Simulation summary

crystal & symmetry & method & remark & result \\
\hline
Y3Ag4ScS8 & #166 & DFT-HSE06 & - & calculated band gap E_g 2.68 eV \\
monoclinic WO2 & P21/c & r2SCAN+U & - & avg. Bader vol. (W) 10.6 Å3; avg. Bader vol. (O) 11.8 Å3 \\
La2PdZn3 & #25 & DFT-r2SCAN & - & 11 component of the elastic stiffness tensor in Voigt notation 66.6 GPa; 12 component of the elastic stiffness tensor in Voigt notation 44.6 GPa; 13 component of the elastic stiffness tensor in Voigt notation 53.1 GPa; 22 component of the elastic stiffness tensor in Voigt notation 113 GPa; 23 component of the elastic stiffness tensor in Voigt notation 62.9 GPa; 33 component of the elastic stiffness tensor in Voigt notation 110 GPa \\
Au5In & #65 & DFT-r2SCAN & - & bulk elastic modulus 137 GPa \\
MnV2Se4 & #12 & DFT-r2SCAN & - & magnitude of the V quadrupole coupling constant 3.73 MHz; frequency of the uppermost V NQR line 0.798 MHz \\
NaLiHfCl6 & #163 & r2SCAN+rVV10 & - & mean atomic volume 23.6 Å^3/atom \\
La2TaIr4Ge3 & #115 & DFT-r2SCAN & - & shear modulus μ 54.9 GPa; tensile modulus 148 GPa; ν 0.35; density 12.6 g/cm³; B 165 GPa; A^U 0.14 \\
Ni5AsTe2 & #139 & r2SCAN+rVV10 & metallic, and in good metals electrons carry most of the heat & K/μ 1.62; longitudinal wave speed c_L 3.15 km/s; v_t 1.84 km/s; average elastic wave velocity v_m 2.04 km/s; Debye temperature 240 K; amorphous limit of the lattice thermal conductivity 0.59 W/m-K \\
YbAuCd & #62 & DFT-r2SCAN & - & interband contribution to ε_2 at 3 eV 7.7; interband contribution to ε_2 at 5 eV 4.2 \\
SbSBr & Pnma & r2SCAN+rVV10 & - & magnitude of the S quadrupole coupling constant 10.4 MHz; frequency of the uppermost S NQR line 5.93 MHz; V_zz(Br) -20.9 ×10²¹ V/m²; (V_xx − V_yy)/V_zz at the Br site 0.40; magnitude of the Br quadrupole coupling constant 156 MHz; frequency of the uppermost Br NQR line 80.1 MHz \\
Ba2(C3O3N3)(OCN) & #2 & r2SCAN+SOC & - & spin-orbit-induced spin splitting in the valence band 0.00 meV; valence-band spin-splitting strength α_v 0.00 eV Å; energy separation of the spin-split conduction bands 0.00 meV; SOC-induced spin-splitting parameter α (conduction band) 0.00 eV Å \\
CoAl3 & #136 & DFT-r2SCAN & - & plasma energy 2.49 eV; root mean square (RMS) electron velocity on the Fermi surface 4.25 ×10⁵ m/s; ρ_0λ product 35.3 ×10⁻¹⁶ Ω m²; lowest Drude plasma frequency 2.31 eV; maximum plasma frequency 2.57 eV; best-axis ρλ 33.4 ×10⁻¹⁶ Ω m² \\
ScZr2 & #191 & DFT-r2SCAN & - & D(E_F) 1.04 per eV per atom \\
IrPtB & #11 & DFT-r2SCAN & - & calculated band-gap energy (incl. SOC) 0.00 eV \\
BaV(PO4)2 & #12 & r2SCAN+U & - & hole effective mass along [010] 3.4 m₀; hole band mass in a direction inclined at 25° to [100] 48 m₀ \\
TlPaCl6 & #12 & r2SCAN+SOC & - & r2SCAN band gap with spin-orbit coupling 2.44 eV \\
C12H24Cl2CuN4O18Sr2 & #2 & r2SCAN+rVV10 & - & energy above hull (E_hull) 131 meV/atom; atomization energy per atom 4.61 eV/atom; density 2.15 g/cm³ \\
Ti5Co4Au & #123 & DFT-r2SCAN & - & bulk resistivity times mean free path along the axis where the product is largest 24.3 ×10⁻¹⁶ Ω m²; current spin polarization 50 % \\
Sc4Pt2AgGa & #166 & DFT-r2SCAN & - & distance between the nearest scandium and platinum atoms 2.86 Å; distance between the nearest scandium and gallium atoms 2.87 Å; distance between the nearest scandium and silver atoms 2.88 Å \\
Ni4Cu3Ga2 & #164 & DFT-r2SCAN & - & plasma energy 5.21 eV; root mean square (RMS) electron velocity on the Fermi surface 6.63 ×10⁵ m/s; ρ_0λ product 12.3 ×10⁻¹⁶ Ω m²; lowest Drude plasma frequency 3.50 eV; maximum plasma frequency 5.88 eV; best-axis ρλ 9.79 ×10⁻¹⁶ Ω m² \\
LaInSnGe & Pmmm & DFT-r2SCAN & - & interband contribution to ε_2 at 3 eV 11; interband contribution to ε_2 at 5 eV 6.4 \\
Rb3Sr2NpO6 & C2/m & DFT-r2SCAN & - & distance between the nearest neptunium and oxygen atoms 2.17 Å; distance between the nearest strontium and oxygen atoms 2.54 Å; distance between the nearest rubidium and oxygen atoms 2.85 Å \\
Rb4Pr3NpS8 & #166 & r2SCAN+rVV10 & 4f levels left out & calculated band gap E_g 0.90 eV \\
C7H12N6 & #2 & r2SCAN+rVV10 & - & avg. Bader vol. (C) 8.0 Å3; avg. Bader vol. (H) 4.8 Å3; avg. Bader vol. (N) 13.8 Å3 \\
Hf3Si & #139 & DFT-r2SCAN & - & shear modulus μ 51.5 GPa; tensile modulus 136 GPa; ν 0.32; density 12 g/cm³; B 123 GPa; A^U 7.7 \\
Ti2V2Ga3 & #65 & DFT-r2SCAN & - & magnetisation μ_0M 0.023 T; spin polarization of the density of states at the Fermi level 2 % \\
NiRu & #59 & DFT-r2SCAN & - & highest spin moment in any atom-centred sphere 0.34 μ_B \\
epsilon-Fe2O3 & - & r2SCAN+U & - & electron effective mass 12.00 m₀ \\
CsLaCo2Br8 & #148 & r2SCAN+U+rVV10 & - & energy above hull (E_hull) 75 meV/atom; density 4.29 g/cm³ \\
Mg30NiFeO32 & #123 & r2SCAN+U shifted to the HSE06 gap & - & static index of refraction (electronic only) 1.73; high-frequency dielectric constant 2.99; n at 589 nm 1.75; Δn(λ → ∞) 0.000; 589 nm birefringence 0.000; V_d 55 \\
Mg5Pd4In & P4/mmm & DFT-r2SCAN & - & mean atomic volume 17.1 Å^3/atom \\
Y4Sb2AsS & P2/m & r2SCAN+rVV10 & - & average partial charge on yttrium by Bader partitioning 1.76 e; average partial charge on antimony by Bader partitioning -1.76 e; average partial charge on arsenic by Bader partitioning -1.92 e; average partial charge on sulfur by Bader partitioning -1.59 e \\